{"compound": "ZnSnSb2", "space_group": "I-42d", "system": "Sb on Sn's site, in the growth that favours it most", "method": "r2SCAN+rVV10 with HSE06 band edges", "defect formation energy at the valence band maximum (q = +1) [eV]": 0.42, "defect formation energy at the valence band maximum (q = 0) [eV]": 0.81}